* B diffusion along the Σ13 (31-40)[0001] symmetric tilt grain boundary in hcp Ru: RPBE (remark: the same calculation in r2SCAN missed its lab check) segregation energy from its most stable site in bulk Ru (negative if bound) -1.64 eV
* Sn diffusion along the coincidence interface between Ru (0001) and the Ti-terminated (111) face of TiN, matched at 16:13 surface cells, rotated by 13.9°, TiN strained by 0.3% and 0.3%: r2SCAN meta-GGA (remark: this method missed its lab check; an idealized interface) segregation energy from its most stable site in bulk Ru (negative if bound) -0.77 eV